{"formula": "Ga2PAs", "sg": "P3m1", "xc": "DFT-PBE", "cell volume per atom [Å³ per atom]": 22}
{"formula": "KNa2AuO2", "sg": "I4mm, tetragonal", "xc": "PBE+D3(BJ)", "remark": "doubtful", "hole effective mass mh* harmonically averaged over directions [m0]": 2.064}
{"formula": "W2TiGeSi5", "sg": "I4mm, tetragonal", "xc": "PET-MAD-S 1.6 (machine-learned potential)", "bulk modulus B0 [GPa]": 169}
{"formula": "PtNiSi2", "sg": "P4mm, tetragonal", "xc": "r2SCAN+rVV10", "density of states N(E) averaged over approximately EF ± 0.2 eV [states/eV per atom]": 0.242, "average vF [10⁵ m/s]": 5.899}
{"formula": "strontium metaplumbate (SrPbO3)", "sg": "Pm-3m, cubic", "xc": "MACE-MPA-0 (machine-learned potential)", "longitudinal wave velocity of the polycrystalline aggregate [km s⁻¹]": 5.100, "shear sound speed (polycrystalline) [km s⁻¹]": 2.820, "Debye temperature from elastic wave velocities [K]": 373.1}
{"formula": "Al2PCl", "sg": "Pmn21, orthorhombic", "xc": "MACE-MPA-0 (machine-learned potential)", "cell volume per atom [Å³ per atom]": 27}
{"formula": "NiAs-type nickel monoselenide", "xc": "rSCAN", "density of states N(E) averaged over approximately EF ± 0.2 eV [states/eV per atom]": 0.634, "average vF [10⁵ m/s]": 4.117}
{"formula": "ordered Sc0.5Al0.5N", "sg": "R-3m, rhombohedral", "xc": "DFT-PBE", "bulk modulus B0 [GPa]": 219}